hybrid DFT (HSE06) gives a nearest-neighbor Fe_Ga–Hᵢ pair in gallium mononitride (charge 0, spin 2, about Cs symmetry, nucleus: Ga with 4 N at 1.92 to 1.96 Å, 3.25 Å from the atom with the most spin, mean of 2 alike) (remark: the isotropic part lacks core polarization) a Fermi contact term for ⁶⁹Ga of 15.9 MHz and a Ga-69 dipolar hyperfine constant A_dip (A∥ = A_iso + 2A_dip) of 1.19 MHz.